Simulation summary

| compound | space group | system | theory | result |
|---|---|---|---|---|
| GeH8 | I-4m2 | at 1 GPa | G0W0+BSE | electron–hole binding energy of the lowest direct excitonic state 1.510 eV; lowest bright exciton energy 9.012 eV; real part of the complex refractive index at 589 nm with excitonic effects 1.568 |
| Au2InAsSe4 | I-4 | - | hybrid DFT (HSE06) | ΔH$_{f}$ -0.10 eV/atom |